Calculated properties

Formula	Symmetry	Theory	Result
Sr2AsCl	I41/amd	DFT-r2SCAN	mass per unit volume 3.83 g/cm³; signed distance to the hull of all other phases (positive above) -35 meV atom⁻¹
Mg3Ti5C2O4	No. 160	DFT-r2SCAN	mass per unit volume 4.34 g/cm³; energy of cohesion 5.92 eV per atom; density of states at the Fermi level 0.205 per eV per atom
Cd3I5Br	Pmmn	DFT-r2SCAN	high-frequency relative permittivity 4.88
Hg6(PF6)Te4F3	No. 146	DFT-r2SCAN	cell volume per atom 29.6 Å³ per atom